Calculated properties

| Crystal | Symmetry | Method | r2SCAN band gap without spin-orbit coupling [eV] |
|---|---|---|---|
| CaB2S4 | P21/c | r2SCAN | 3.14 |
| β-trisodium hexahydroaluminate | Fm3̄m | r2SCAN | 3.13 |